DFT results

| Compound | Space group | System | Functional | Remark | Result |
|---|---|---|---|---|---|
| YNiIn | P-62m | r2SCAN structure | PBEsol + Boltzmann transport with a constant mean free path | not checked against measurements | transverse orbital magnetoresistance ratio averaged over three axes for field times mean free path of 100 T nm 2.4 %; transverse orbital magnetoresistance ratio averaged over three axes for field times mean free path of 1000 T nm 54 %; orbital Δρ/ρ (B ∥ I, three-axis average, Bℓ = 100 T nm) 1.2 %; orbital Δρ/ρ (B ∥ I, three-axis average, Bℓ = 1000 T nm) 20 % |
| H interstitial in amorphous Ga-Zn-O (Ga:Zn = 1:5) | - | charge: 0, H–Zn bonds: 1.59 Å and 1.72 Å, nearest O to H: 2.45 Å | DFT-r2SCAN | a learned potential made the glass | Bader atomic charge of H -0.30 e |
| bare (111) face of copper | - | reaction [C5H9O2]* + HfCp(NMe2)3 → NMe2* + [C5H9O2]Hf(C5H5)(NMe2)2* (HfCp(NMe2)3 = (cyclopentadienyl)tris(dimethylamido)hafnium) at a full inhibitor layer of pivalic acid (bound by tBuCOOH → C5H9O2* + ½ H2; 3.4 per nm²), less one molecule per cell,, simulation cell cross-section 1.48 nm² | r²SCAN+rVV10 | not checked against measurements; a product has no bond to the surface, and might desorb | adsorbed-product state energy with respect to the isolated reactants -1.24 eV |
| the aqueous cleavage of the Si-C bond of Si(OH)3-CH(SiH3)2 (a cluster model of SiC or SiCO) by acid hydrolysis with H3O⁺ | - | 3 further explicit waters, etchant at 1 mol/L, dissociative path | LC-ωPBE-D3(BJ)/SMD//B3LYP-D4 | this method missed its lab check; probably too high, as the hydronium must stay beside the bond | effective activation Gibbs energy at 25 °C (maximum rise above the lowest preceding minimum, reactants included) 179.5 kJ/mol; log10 of the Eyring rate constant per bond (s⁻¹) at 25 °C and 1 M etchant -18.6 |
| NbC | Fm-3m | C-site Al, rich limits from the elemental reference phases or the onset of spontaneous vacancy formation, neglecting secondary compound phases | optB86b-vdW on r²SCAN geometries | not checked against measurements | dissolution energy of Al from bulk Al (Nb-rich) 4.39 eV; dissolution energy of Al from bulk Al (C-rich) 4.52 eV |
| H interstitial defect in amorphous InGaZnO4, cooling rate = 270 K/ps | - | - | DFT-HSE06 | a learned potential made the glass; probably too shallow; leaves out levels buried in the valence band | σ of the occupied KS level of H over sites, charge -1 0.21 eV |
| gaseous TaH2Cl2 | - | name: dichlorodihydridotantalum | ωB97X-D3(BJ) | - | distance from the tantalum centre to a ligand hydrogen atom 1.749 Å; distance from the tantalum centre to a ligand chlorine atom 2.271 Å; θ_Cl-Ta-Cl 133 deg; bond angle ∠(Cl–Ta–H) 104 deg; θ_H-Ta-H 103 deg |
| LuPdIn | P-62m | - | r²SCAN + Boltzmann transport | this method missed its lab check; the phonons aren't converged | phonon-limited electron mean free path at 295 K along the a axis, calculated as ρλ divided by the phonon-limited resistivity 4.02 nm; λ_c at 295 K, electron mean free path from (ρλ)_c/ρ_ph,c 3.59 nm; a-axis electron mean free path at 295 K (current-weighted average) 5.30 nm; λ_e along c (current-weighted, T = 295 K) 4.21 nm |
| F_i at the (111) twin boundary in MnP-type NiSi | - | 1 solute atom per 1.14 nm² | RPBE | not checked against measurements | lowest segregation energy relative to an interstitial site in bulk NiSi (negative = favored) -1.43 eV |
| indium gallium oxide (amorphous, 3 In per 1 Ga) | - | Ga atom (bonded to 5 O; 2.51 Å from the defect) at interstitial H (charge -1; as a hydroxyl; nearest metals Ga at 2.4 Å, Ga at 2.5 Å, In at 2.7 Å, Ga at 2.8 Å and In at 3.0 Å) | DFT-r2SCAN | such values missed their lab check; a learned potential made the glass; it may ionize in a larger cell; metals trap two of the electrons, and in HSE06 such forms are almost never as stable as charge +1; includes a lasting rearrangement of the glass | quadrupole interaction constant C_Q of the ⁷¹Ga nucleus 19.9 MHz; EFG tensor asymmetry 0.40 |
| a-HfO2 slab with 6.7 surface OH per nm² | - | reaction [C5H7O2]* + Hf(MeCp)2Me(OMe) → Me* + [C5H7O2]Hf(MeCp)2(OMe)* (Hf(MeCp)2Me(OMe) = methoxo(methyl)bis(methylcyclopentadienyl)hafnium) at a full inhibitor layer of acetylacetone (enol) (bound by Hacac + OH* → C5H7O2* + H2O; 3.3 per nm²), supercell area 1.19 nm², p_gas = 10 Pa | transition-state theory on HSE06-D3(BJ)//r²SCAN+rVV10 | not checked against measurements; an unconfirmed saddle; one patch of a glass that a learned potential made; with estimated vibrations | Arrhenius activation energy for reaction from the adsorbed state (250 °C) 2.17 eV; log10(k/s⁻¹) from the adsorbed state at 250 °C -10.1; log10 of the gross forward rate per site in s⁻¹ at 250 °C, not corrected for the reverse reaction -18.0 |
| diamond cubic Si | Fd-3m | substitutional As, μ_i = μ_i(pure element) for every species | DFT-HSE06 | not checked against measurements | defect formation enthalpy with the Fermi energy at midgap 0.10 eV; thermodynamically stable charge state at E_F = E_VBM + E_g/2 1 e; charge-state +1 formation energy (E_F at the VB maximum) -0.48 eV |